| formula | case | functional | remark | result |
|---|---|---|---|---|
| α-cristobalite SiO2(101) with an F coverage of 4.9 nm⁻² | ligand transfer F* + B(OCH3)3 → OCH3* + BF(OCH3)2, which hands OCH3 to a top Si atom (originally bonded to 3 O and 1 F), cell area 1.63 nm² | rev-vdW-DF2//r²SCAN+rVV10 | not checked against measurements | adsorption energy E_ads prior to reaction, with negative values for exothermic adsorption -0.32 eV; reaction energy from the separated reactants to the separated products 0.10 eV; energy of reaction from the isolated reactants to the adsorbed products, without desorption -0.24 eV; desorption energy (E_des) of the gas-phase product 0.33 eV |
| bare germanium (001) wafer surface, 2×1 reconstructed | reaction SiH2Br2(g) → SiH2Br* + Br* (dissociative adsorption; the two halves go to facing atoms of two dimer rows) at whichever two nearby dimer atoms give the lowest path (bare Ge and bare Ge), surface supercell of 2.56 nm² | r²SCAN+rVV10 | not checked against measurements | E_ads of the unreacted molecule (negative = bound) -0.55 eV; E(product) − E(separated reactants) -1.54 eV; reaction energy relative to the separated reactants, product at the best site found -1.65 eV |